Crystal & Symmetry & Functional & Plasma energy ħω_p [eV] & √⟨v_F²⟩ [×10⁵ m/s] & ρλ [×10⁻¹⁶ Ω m²] & Smallest principal plasma frequency [eV] & ω_p,max [eV] & Resistivity scaling figure of merit ρλ for the best axis [×10⁻¹⁶ Ω m²] \\
\hline
PtTiHf2N & #123 & DFT (r2SCAN) & 3.18 & 4.13 & 24.0 & 3.18 & 3.19 & 23.3 \\